Simulation summary

r2SCAN gives Ir₃Ni₄Pt₂Ta₃ (space group C2/m, No. 12) a V/N of 13.9 Å³ per atom.
r²SCAN+rVV10 gives Te6ICl2 (space group Cm) a V/N of 33.5 Å³ per atom.
r²SCAN+rVV10 gives CsHg2I5 (space group R3) a V/N of 43.3 Å³ per atom.
r²SCAN+rVV10 gives rubidium germanium triiodide (RbGeI₃) (space group Pna2₁, No. 33) a crystallographic density D_x of 4.40 g cm⁻³, an energy above the convex hull of competing phases of 9 meV atom⁻¹ and a cohesive energy per atom of 2.73 eV per atom.